Computed values

crystal, system, theory, spin magnetic moment within the atom-centered spheres of the SiH₂ at 139.02 fs into the trajectory [μ_B]
"initially bare Si(100), with buckled dimers (p(2×2)), then modified (added HBr: 5.1 per nm²)", "recoil ejection of SiH2 from the surface, kick along the outward normal to the group SiH2 as a whole, which has 2 Si-Si bonds to the surface and whose Si lies 2.05 Å below the highest atom, 1.18 nm² cell at 0 K, one trajectory after a recoil of 6.18 eV", r²SCAN molecular dynamics, 0.00